diamond cubic silicon, substitutional gallium dopant complexed with a substitutional tin dopant (Ga_Si–Sn_Si) by hybrid DFT (HSE06) -> E_bind (positive means attraction) for (Ga_Si–Sn_Si)^{0} from Ga_Si^{-} + Sn_Si^{0} + h⁺ 0.17 eV, E_bind (positive means attraction) for (Ga_Si–Sn_Si)^{-} from Ga_Si^{-} + Sn_Si^{0} -0.03 eV
HgTe in P3221, self-trapped hole by r2SCAN+rVV10 (remark: no self-trapped carrier was found) -> E_ST 0.00 eV
trigonal LaYAg2Sn2 in P3m1, #156, (10-10) surface, terminated by Y (out of LaY) over AgSn and, on the other side, terminated by La (out of LaY) over AgSn by DFT (r2SCAN) -> mean E_surf 1.32 J/m², average of the principal surface stresses (mean of both faces, tension positive) -0.6 N/m
orthorhombic ruthenium sesquisilicide, (100) surface, terminated by a half-occupied layer of Si over Si and 2 Ru, from the bulk band edges by DFT (r2SCAN) -> ionization potential 4.93 eV
Mo0.5Ge0.5O2 in P42/mnm, #136, random mixed crystal by r2SCAN+U -> average molybdenum–oxygen nearest-neighbour (NN) separation 2.02 angstrom, average germanium–oxygen nearest-neighbour (NN) separation 1.92 angstrom
cubic trivanadium silicide, dilute limit of As doping by DFT (r2SCAN) (remark: it replaces Si; with a chemical potential of -1.87 eV for the replaced atom) -> heat of solution with respect to the pure elemental solute -1.99 eV
tetragonal BeCN2 in I-42d, #122, oxygen on the nitrogen site (O_N) by r2SCAN with HSE06 band edges (remark: further charges may be stable) -> (+/-) charge transition level above the VBM 3.01 eV, (+/-) charge transition level below the CBM 2.79 eV
hexagonal pentatitanium trisilicide, dilute limit of Al doping by DFT (r2SCAN) (remark: it replaces Si; with a chemical potential of -2.13 eV for the replaced atom) -> heat of solution with respect to the pure elemental solute -0.76 eV